Computed values

Compound	Symmetry	System	Theory	Remark	Result
Se3Si2	R-3m, No. 166	using the Ge2Se3 cell parameters	DFT (LDA)	-	near-Fermi-level density of states (DOS, window half-width ≈ 0.2 eV) 0.281 states/eV per atom
AgAl3Ti2	Cmmm, No. 65	-	r2SCAN+SOC	-	near-Fermi-level density of states (DOS, window half-width ≈ 0.2 eV) 0.480 states/eV per atom
NbNiRu2	P4/mmm, No. 123	-	AM05	-	near-Fermi-level density of states (DOS, window half-width ≈ 0.2 eV) 0.846 states/eV per atom; average Fermi velocity 4.238 10⁵ m/s
CuSnS3	R-3	-1.5% uniaxial strain along [0001]	HSE06+D3(BJ)	-	near-Fermi-level density of states (DOS, window half-width ≈ 0.2 eV) 0.503 states/eV per atom
Sc2CdGa3	P3m1	-	SOGGA	-	near-Fermi-level density of states (DOS, window half-width ≈ 0.2 eV) 0.415 states/eV per atom
CdSeSnTe	P4mm, No. 99	-	DFT (LDA)	-	near-Fermi-level density of states (DOS, window half-width ≈ 0.2 eV) 0.231 states/eV per atom; average Fermi velocity 6.017 10⁵ m/s; polycrystalline shear modulus in the Voigt-Reuss-Hill approximation 22.71 GPa; Young's modulus (Voigt–Reuss–Hill average) 60.26 GPa; Poisson's ratio (Voigt–Reuss–Hill average) 0.327; isotropic aggregate V_P 3.561 km s⁻¹
Nb2GaC (niobium gallium carbide)	R-3m, No. 166	-	WC	-	near-Fermi-level density of states (DOS, window half-width ≈ 0.2 eV) 0.439 states/eV per atom; average Fermi velocity 4.883 10⁵ m/s; relative total energy (R3m phase taken as zero) 74.89 meV per atom
CuGaV2	Pmmm, No. 47	-	DFT-PBEsol	-	near-Fermi-level density of states (DOS, window half-width ≈ 0.2 eV) 0.820 states/eV per atom; average Fermi velocity 3.074 10⁵ m/s; polycrystalline shear modulus in the Voigt-Reuss-Hill approximation 65.68 GPa; Young's modulus (Voigt–Reuss–Hill average) 175.4 GPa; direction-averaged Drude plasma frequency 4.737 eV; orientationally averaged ρλ figure of merit 8.438 10⁻¹⁶ Ω m²
BIr2LaZn2	P4/mmm, No. 123	-	mBEEF	-	near-Fermi-level density of states (DOS, window half-width ≈ 0.2 eV) 0.204 states/eV per atom
Nb2C (diniobium carbide)	P-3m1, No. 164	-	MS-B86bl	-	near-Fermi-level density of states (DOS, window half-width ≈ 0.2 eV) 0.405 states/eV per atom; average Fermi velocity 3.080 10⁵ m/s
AuLa2	P-3m1, No. 164	using the La2Ir cell parameters	SCAN	-	near-Fermi-level density of states (DOS, window half-width ≈ 0.2 eV) 1.442 states/eV per atom
V2AlC	R-3m	on the lattice of Ti2AlC	AM05	-	near-Fermi-level density of states (DOS, window half-width ≈ 0.2 eV) 0.877 states/eV per atom; average Fermi velocity 2.394 10⁵ m/s
TaPt	Amm2	-	OFR2	-	near-Fermi-level density of states (DOS, window half-width ≈ 0.2 eV) 0.813 states/eV per atom
Al2Cl4HgPb	C2/m, No. 12	-	DFT-r2SCAN	-	near-Fermi-level density of states (DOS, window half-width ≈ 0.2 eV) 0.186 states/eV per atom
BaY2Si6	R-3m	-	DFT-PBEsol	doubtful	near-Fermi-level density of states (DOS, window half-width ≈ 0.2 eV) 0.518 states/eV per atom
MnCo2Al	Fm-3m	-	DFT-PBEsol	doubtful: the average over energy may be far from the value at the Fermi level itself, and can even change the other way	near-Fermi-level density of states (DOS, window half-width ≈ 0.2 eV) 0.519 states/eV per atom